Crystal & System & Method & Remark & Result \\
\hline
S-substituted GaAs (F-43m, 3.12% S occupancy on the As site, 6.9×10²⁰ cm⁻³) & periodic array of neutral dopants, at the undoped r2SCAN lattice, no spin-orbit coupling & TASK on r2SCAN geometries & the same calculation in HSE06 missed its lab check & calculated bandgap shift of the undoped host with the same number of added electrons and a uniform compensating background -0.015 eV \\
R3m InGaZnO4 with Zr substituted for 6.25% of the Zn atoms (7.7×10²⁰ cm⁻³) & crystal with Ga and Zn in separate layers, periodic array of neutral dopants, at the undoped r2SCAN lattice, no spin-orbit coupling & TASK on r2SCAN geometries & the same calculation in HSE06 missed its lab check & calculated bandgap shift of the undoped host with the same number of added electrons and a uniform compensating background -0.039 eV; optical gap widening in a charged cell of the undoped host with as many extra electrons and a uniform positive background 1.337 eV; optical effective mass of the undoped host with the same number of electrons added in a jellium background 0.503 m_e; unscreened free-carrier plasma energy of the undoped crystal with as many electrons and a uniform neutralising background 2.05 eV \\
Sb-doped 4H-SiC (P6₃mc, 1.0×10²¹ cm⁻³, 2.08% of Si sites substituted) & periodic array of neutral dopants, site beside 4 C (hexagonal), at the undoped r2SCAN lattice, site symmetry 3m, no spin-orbit coupling & TASK on r2SCAN geometries & the same calculation in HSE06 missed its lab check; another form is close in energy, and other methods may prefer it & calculated bandgap shift of the undoped host with the same number of added electrons and a uniform compensating background -0.026 eV; optical effective mass of the undoped host with the same number of electrons added in a jellium background 0.417 m_e; unscreened free-carrier plasma energy of the undoped crystal with as many electrons and a uniform neutralising background 1.83 eV \\
β-Ga2O3 (C2/m) with Sn on 2.5% of the Ga sites (9.5×10²⁰ cm⁻³) & periodic array of neutral dopants, site beside 6 O, at the undoped r2SCAN lattice, no spin-orbit coupling & HSE06 on r2SCAN geometries & this method missed its lab check & calculated bandgap shift of the undoped host with the same number of added electrons and a uniform compensating background -0.108 eV; optical gap widening in a charged cell of the undoped host with as many extra electrons and a uniform positive background 0.978 eV; optical effective mass of the undoped host with the same number of electrons added in a jellium background 0.404 m_e; unscreened free-carrier plasma energy of the undoped crystal with as many electrons and a uniform neutralising background 1.80 eV \\